| crystal | space group | functional | result |
|---|---|---|---|
| LaCu12Be | Fm-3c | r²SCAN | electrons per atom (filled shells, La 5d) 2.3; band centre from the Fermi level (filled shells, La 5d) -2.67 eV; electrons per atom (filled shells, La 4f) 0.2; band centre from the Fermi level (filled shells, La 4f) -2.04 eV; electrons per atom (filled shells, Cu 3d) 9.8; band centre from the Fermi level (filled shells, Cu 3d) -3.20 eV |
| Mn2RuV | F-43m, cubic | r²SCAN | electrons per atom (filled shells, V 3d) 3.9; band centre from the Fermi level (filled shells, V 3d) -2.33 eV; electrons per atom (filled shells, Mn 3d) 5.6; band centre from the Fermi level (filled shells, Mn 3d) -3.27 eV; electrons per atom (filled shells, Ru 4d) 7.5; band centre from the Fermi level (filled shells, Ru 4d) -3.00 eV |